La3Nb2N6 (I4/mmm, #139) by r2SCAN meta-GGA → net spin moment 0.0 μ_B/atom